Relaxed structures from a DFT study of these cases:
- MoO2Cl2 adsorbed on a full inhibitor layer of pyridine (bound by pyridine → C5H4N* + ½ H2; 4.2 per nm²) on bare Pt(111)
- the reaction MoO2Cl2 → MoO2Cl* + Cl* at a full inhibitor layer of pyridine (bound by pyridine → C5H4N* + ½ H2; 4.2 per nm²) on bare Pt(111)
- the reaction [C5H4N]* + MoO2Cl2 → Cl* + [C5H4N]MoO2Cl* at a full inhibitor layer of pyridine (bound by pyridine → C5H4N* + ½ H2; 4.2 per nm²) on bare Pt(111)
- MoO2Cl2 adsorbed on a full inhibitor layer of pyridine (bound by pyridine → C5H4N* + ½ H2; 4.2 per nm²), less one molecule per cell, on bare Pt(111)
- the reaction MoO2Cl2 → MoO2Cl* + Cl* at a full inhibitor layer of pyridine (bound by pyridine → C5H4N* + ½ H2; 4.2 per nm²), less one molecule per cell, on bare Pt(111)

They can include metastable forms and reference structures, such as a clean host or a free molecule. Learned potentials proposed many of the starting structures, and made any amorphous part.

A slab (C30Cl2H24MoN6O2Pt100), relaxed in r2SCAN+rVV10 with the first 50 atoms held:
165
Lattice="13.878 0 0 -6.939 12.0187 0 0 0 25" pbc="T T F"
Pt 0 1.602 6
Pt 2.776 1.602 6
Pt 5.551 1.602 6
Pt 8.327 1.602 6
Pt 11.102 1.602 6
Pt -1.388 4.006 6
Pt 1.388 4.006 6
Pt 4.163 4.006 6
Pt 6.939 4.006 6
Pt 9.715 4.006 6
Pt -2.776 6.41 6
Pt 0 6.41 6
Pt 2.776 6.41 6
Pt 5.551 6.41 6
Pt 8.327 6.41 6
Pt -4.163 8.814 6
Pt -1.388 8.814 6
Pt 1.388 8.814 6
Pt 4.163 8.814 6
Pt 6.939 8.814 6
Pt -5.551 11.217 6
Pt -2.776 11.217 6
Pt 0 11.217 6
Pt 2.776 11.217 6
Pt 5.551 11.217 6
Pt 1.388 0.801 8.266
Pt 4.163 0.801 8.266
Pt 6.939 0.801 8.266
Pt 9.715 0.801 8.266
Pt 12.49 0.801 8.266
Pt 0 3.205 8.266
Pt 2.776 3.205 8.266
Pt 5.551 3.205 8.266
Pt 8.327 3.205 8.266
Pt 11.102 3.205 8.266
Pt -1.388 5.609 8.266
Pt 1.388 5.609 8.266
Pt 4.163 5.609 8.266
Pt 6.939 5.609 8.266
Pt 9.715 5.609 8.266
Pt -2.776 8.012 8.266
Pt 0 8.012 8.266
Pt 2.776 8.012 8.266
Pt 5.551 8.012 8.266
Pt 8.327 8.012 8.266
Pt -4.163 10.416 8.266
Pt -1.388 10.416 8.266
Pt 1.388 10.416 8.266
Pt 4.163 10.416 8.266
Pt 6.939 10.416 8.266
Pt 8.343 0.011 10.479
Pt 11.133 0.007 10.539
Pt 1.388 2.395 10.536
Pt 4.184 2.41 10.519
Pt 9.735 2.402 10.549
Pt -2.741 4.781 10.505
Pt 2.793 4.781 10.545
Pt 8.331 4.79 10.497
Pt -4.138 7.237 10.509
Pt -1.369 7.159 10.539
Pt 1.411 7.169 10.52
Pt 6.943 7.179 10.509
Pt 2.785 9.54 10.548
Pt -5.529 9.633 10.494
Pt -2.768 9.639 10.476
Pt 0.043 9.595 10.472
Pt 5.538 9.613 10.488
Pt -1.395 12.007 10.521
Pt 13.862 0.006 10.553
Pt 2.808 0.052 10.595
Pt 6.979 2.419 10.591
Pt 12.472 2.38 10.622
Pt 0.024 4.813 10.569
Pt 5.53 4.783 10.561
Pt 4.221 7.198 10.621
Pt 9.755 3.921 12.729
Pt 8.309 6.469 12.692
Pt -1.357 8.829 12.663
Pt 6.976 8.833 12.7
Pt 0.034 11.183 12.742
Pt 2.798 11.171 12.694
Pt 5.59 1.521 12.778
Pt -2.662 6.438 12.756
Pt 2.808 6.371 12.791
Pt -4.148 8.842 12.817
Pt 1.468 8.821 12.838
Pt -5.54 11.234 12.784
Pt 2.841 1.528 12.91
Pt 8.334 1.524 12.904
Pt 0.073 1.605 12.883
Pt 6.929 3.889 12.864
Pt -1.339 4.017 12.898
Pt 1.372 4.023 12.857
Pt 4.129 3.968 12.927
Pt 5.628 11.199 12.886
Pt 11.161 1.578 12.986
Pt 5.578 6.402 12.963
Pt 0.055 6.456 13.025
Pt 4.201 8.794 12.969
Pt -2.71 11.171 12.96
Cl 9.845 5.666 14.608
C 8.968 1.169 14.719
C 6.413 5.934 14.688
N 3.185 2.175 14.823
C 3.783 3.385 14.78
N 6.854 4.655 14.753
C 0.111 7.383 14.77
N 0.904 8.473 14.756
N -3.787 9.36 14.771
C 4.552 9.432 14.788
C -2.981 10.447 14.768
N 5.399 10.489 14.809
N 10.311 1.276 14.854
Mo -0.111 3.443 15.115
O 0.118 1.816 15.639
H 7.12 0.718 15.69
H 6.324 7.793 15.743
H 1.695 10.145 15.664
C 8.188 0.822 15.828
H 7.677 3.099 15.814
C 6.574 6.747 15.817
H 9.017 7.924 15.784
C 1.06 9.281 15.812
H 6.73 11.693 15.821
H 2.366 0.616 15.882
C 7.339 4.122 15.878
O 1.055 4.431 15.856
C -0.6 7.094 15.939
C -4.202 8.775 15.899
C 6.019 10.882 15.929
C 10.909 1.076 16.033
C 2.87 1.566 15.97
C 4.057 4.043 15.979
H 4.472 5.039 15.957
H -1.283 6.259 15.957
H 3.466 8.026 15.988
C 4.161 8.856 16.002
C -2.492 10.925 15.986
H -1.825 11.776 15.982
H 11.982 1.185 16.05
Cl -1.985 3.966 16.405
C 7.424 4.863 17.041
C 7.06 6.206 16.996
C 0.421 8.998 17.002
C 8.799 0.619 17.056
C -0.425 7.893 17.055
C -3.785 9.25 17.129
C 5.708 10.298 17.145
C 10.178 0.748 17.162
C 3.164 2.16 17.181
C 3.756 3.419 17.178
C 4.731 9.307 17.183
C -2.904 10.328 17.166
H 8.2 0.36 17.923
H 7.818 4.402 17.937
H 7.166 6.838 17.872
H 0.567 9.65 17.854
H -0.968 7.66 17.963
H -4.132 8.767 18.033
H 6.21 10.641 18.041
H 10.697 0.6 18.099
H 2.895 1.657 18.1
H 3.962 3.929 18.113
H 4.446 8.852 18.126
H -2.542 10.706 18.116
